Calculated properties

Calculations on Zn on the Si site (site 4 of 5) in trigonal silicon carbide (P3m1, no. 156) (substituted fraction x = 1/20) with DFT-LDA (remark: doubtful: it includes the strain energy of another functional's geometry) yield a ΔE_sub of 4.42 eV. With r2SCAN meta-GGA, we obtain for Pt on the Ir site in orthorhombic Al2Co5Ir (Amm2, no. 38) (substituted fraction x = 1/4) a ΔE_sub of -0.39 eV. Calculations on Fe on the Ni site in rhombohedral Al4CoNi2 (R-3m, no. 166) (substituted fraction x = 1/8) with r2SCAN meta-GGA yield a ΔE_sub of 1.67 eV. With mBEEF, we obtain for Si on the As site (site 2 of 4) in trigonal Al3As4B3Sb2 (P3m1, no. 156) (substituted fraction x = 1/12) (remark: doubtful: it includes the strain energy of another functional's geometry) a ΔE_sub of 0.37 eV. Calculations on Sn substituting for In (site 1 of 3) in In3Ga3P2Sb4 (Cm) (1 in 9) with DFT-LDA (remark: doubtful: it includes the strain energy of another functional's geometry) yield a ΔE_sub of 0.29 eV. Calculations on Pb on the Tl site in rhombohedral BiSSeTl (R3m, no. 160) (substituted fraction x = 1/7) with LAK (remark: doubtful: it includes the strain energy of another functional's geometry) yield a ΔE_sub of 0.72 eV. Calculations on Hf on the Nb site in hexagonal CGaNbTi (P-6m2, no. 187) (substituted fraction x = 1/8) with BEEF-vdW yield a ΔE_sub of -0.23 eV. Calculations on F substituting for O (site 2 of 8) in Ga3AlSiO8 (Cm) (1 in 16) with HSE06 hybrid DFT (remark: doubtful: it includes the strain energy of another functional's geometry) yield a ΔE_sub of 2.16 eV. Calculations on Mo on the Au site in A15 AuV3 (substituted fraction x = 1/8) with vdW-DF-cx (remark: doubtful: it includes the strain energy of another functional's geometry) yield a ΔE_sub of -0.20 eV. Calculations on Pb substituting for Ga (next to 3 As and 1 P) in Ga8PAs7 (I-42m) (1 in 16) with PET-OMAD-S (machine-learned potential) yield a ΔE_sub of 1.56 eV. With HSE06 hybrid DFT, we obtain for Al on the Ga site in beta-silver gallium oxide (substituted fraction x = 1/8) (remark: doubtful: it includes the strain energy of another functional's geometry) a ΔE_sub of -2.98 eV. Calculations on Fe substituting for Cu (site 3 of 3) in Y4CoCu3 (Pmm2) (1 in 12) with r2SCAN+rVV10 (remark: doubtful: it includes the strain energy of another functional's geometry) yield a ΔE_sub of 1.53 eV.